Computed values

Q: What does PBE give for trigonal K2As2SnS6 (space group P-3, No. 147) (on the lattice of Tl2As2SnS6)?
A: The lowest Γ-point phonon frequency excluding acoustic modes (imaginary reported as negative) is 54.18 cm⁻¹, the average high-frequency dielectric constant is 6.096 and the n_avg (long-wavelength limit, mean over directions) is 2.469.

Q: What does LDA give for orthorhombic Pb2SSe (space group Pmmn, No. 59) (at 1.5 GPa)?
A: The lowest Γ-point phonon frequency excluding acoustic modes (imaginary reported as negative) is 27.00 cm⁻¹.

Q: What does Stillinger-Weber (force field) give for tetragonal Hg5S4Te (space group I-4m2, No. 119)?
A: The lowest Γ-point phonon frequency excluding acoustic modes (imaginary reported as negative) is 36.94 cm⁻¹.

Q: What does PET-OMAD-S+D3(BJ) (machine-learned potential) give for rhombohedral Cs2HF (space group R-3m, No. 166) (-1.2% uniaxial strain along [0001])?
A: The lowest Γ-point phonon frequency excluding acoustic modes (imaginary reported as negative) is 50.28 cm⁻¹.

Q: What does PBEsol give for rhombohedral InBGaAl2As5 (space group R3m, No. 160)?
A: The lowest Γ-point phonon frequency excluding acoustic modes (imaginary reported as negative) is 37.14 cm⁻¹.

Q: What does LDA give for TaNbC2 (space group P-6m2) (-0.8% biaxial strain in the (0001) plane)?
A: The lowest Γ-point phonon frequency excluding acoustic modes (imaginary reported as negative) is 131.1 cm⁻¹.

Task: estimate the PBEsol result for cubic Na4Br3Cl (space group Pm-3m, No. 221) (at 1.5 GPa).
Answer: lowest Γ-point phonon frequency excluding acoustic modes (imaginary reported as negative) 52.83 cm⁻¹, average high-frequency dielectric constant 2.905, n_avg (long-wavelength limit, mean over directions) 1.704 and Δn (ne − no) 0.000

Q: What does PET-OMat-S (machine-learned potential) give for ZrTiV2Si4 (space group Pmm2)?
A: The lowest Γ-point phonon frequency excluding acoustic modes (imaginary reported as negative) is 74.44 cm⁻¹.

Q: What does r2SCAN give for orthorhombic Sc2AlN3 (space group Immm, No. 71) (+3% biaxial strain in the (001) plane)?
A: The lowest Γ-point phonon frequency excluding acoustic modes (imaginary reported as negative) is -191.6 cm⁻¹.

Task: estimate the MACE-MPA-0 (machine-learned potential) result for 2H-gallium(III) phosphide.
Answer: lowest Γ-point phonon frequency excluding acoustic modes (imaginary reported as negative) 83.64 cm⁻¹

Task: estimate the optB88-vdW result for Li3NbS4 (space group P-43m) (+0.75% biaxial strain in the (001) plane).
Answer: lowest Γ-point phonon frequency excluding acoustic modes (imaginary reported as negative) 97.01 cm⁻¹

Q: What does Buckingham (force field) give for TiO2-II (space group Pbcn) (+1% uniaxial strain along [001])?
A: The lowest Γ-point phonon frequency excluding acoustic modes (imaginary reported as negative) is 227.1 cm⁻¹.

Task: estimate the PET-MAD-S 1.6+D3(BJ) (machine-learned potential) result for monoclinic YSc2GaN4 (space group P2/m, No. 10).
Answer: lowest Γ-point phonon frequency excluding acoustic modes (imaginary reported as negative) -105.2 cm⁻¹

Task: estimate the rigid-ion Morse (force field) result for tetragonal zirconium germanate (space group I-4m2, No. 119) (remark: doubtful: it relaxed to a cell whose proportions differ from the given one's by over 8%).
Answer: lowest Γ-point phonon frequency excluding acoustic modes (imaginary reported as negative) 162.7 cm⁻¹

Q: What does PBEsol give for trigonal BAlN2 (space group P3m1, No. 156)?
A: The lowest Γ-point phonon frequency excluding acoustic modes (imaginary reported as negative) is 301.4 cm⁻¹, the average high-frequency dielectric constant is 4.941, the n_avg (long-wavelength limit, mean over directions) is 2.223 and the Δn (ne − no) is 0.005.

Q: What does PBE+D3(BJ) give for trigonal HfZrS2Se2 (space group P-3m1, No. 164) (+2% biaxial strain in the (0001) plane, other dimensions held)?
A: The lowest Γ-point phonon frequency excluding acoustic modes (imaginary reported as negative) is 24.62 cm⁻¹.